[r²SCAN+rVV10] single-layer NbOI2 sheet with the NbOI2-type lattice, optimized from a polar starting geometry (remark: this method missed its lab check): polar displacement of the metals along the metal-oxygen chain axis = 0.108 Å
[DFT-LDA] 2D NbOCl2 (monolayer, NbOI2 prototype), biaxial strain of +4%, optimized from a polar starting geometry (remark: the same calculation in r2SCAN+rVV10 missed its lab check): polar displacement of the metals along the metal-oxygen chain axis = 0.196 Å
[r2SCAN meta-GGA] 2D NbOBr2 (monolayer, NbOI2 prototype), at -2% strain along the metal-oxygen chain axis with the other axis held, relaxed from a polar start (remark: the same calculation in r2SCAN+rVV10 missed its lab check; it has no polar well): polar displacement of the metals along the metal-oxygen chain axis = 0.016 Å